PET-MAD-S 1.6 (machine-learned potential) gives Nb5Ru in P4/mmm a bulk modulus B of 137 GPa. GGA-PBEsol predicts that NiCuAs in F-43m has a bulk modulus B of 146 GPa. Stillinger-Weber (force field) predicts that ordered Zn0.5Hg0.5Se in Cm has a bulk modulus B of 59 GPa. SevenNet-0 (machine-learned potential) gives Li3AgI4 in I-42m a bulk modulus B of 14 GPa. PET-MAD-S 1.6 (machine-learned potential) gives GaAlBAs3 in C222_1 a bulk modulus B of 83 GPa. GGA-PBEsol gives BaTa2F6 in P-31m a bulk modulus B of 97 GPa. SevenNet-0 (machine-learned potential) predicts that Na2TlInF6 in R3 has a bulk modulus B of 29 GPa. GGA-PBEsol gives BeOsSn in I4mm a bulk modulus B of 175 GPa. GGA-PBEsol gives Zn2Hg2SeTe3 in P3m1 a bulk modulus B of 47 GPa. GGA-PBEsol gives YGaCO in R-3m a bulk modulus B of 157 GPa. PET-MAD-S 1.6 (machine-learned potential) gives In5GaP2Sb4 in Cm a bulk modulus B of 49 GPa. GFN1-xTB (tight binding) gives GaAl3P3N in Amm2 a bulk modulus B of 72 GPa. GGA-PBEsol gives ZnGaAlSeTe3 in P1 a bulk modulus B of 36 GPa. PET-OMat-S (machine-learned potential) predicts that Rb2TeBr4 in I4/mmm has a bulk modulus B of 8 GPa. DFT-LDA predicts that Sn3Sb2Se6 in P-31m has a bulk modulus B of 45 GPa. GGA-PBEsol predicts that CdGePAs in R3m has a bulk modulus B of 61 GPa. EAM (force field) predicts that TaAu in Pm-3m (superlattice with 1/1 periodicity) (remark: doubtful: the cell is unstable against strain in DFT) has a bulk modulus B of 192 GPa. PET-OMat-S (machine-learned potential) predicts that AgNi2InSb in P3m1 has a bulk modulus B of 102 GPa. HSE06+D3(BJ) predicts that PdPtSn2S8 in P-1 has a bulk modulus B of 54 GPa. PET-OMat-S (machine-learned potential) predicts that Rh2CuGe in P4/mmm has a bulk modulus B of 187 GPa. GGA-PBEsol predicts that ScHf2Rh3 in P4/mmm has a bulk modulus B of 169 GPa. GGA-PBEsol predicts that CdBiP in C2 has a bulk modulus B of 32 GPa. DFT-LDA predicts that Be2TeO in Cm has a bulk modulus B of 55 GPa. rev-vdW-DF2 gives BaIr2As2 in I4/mmm a bulk modulus B of 91 GPa.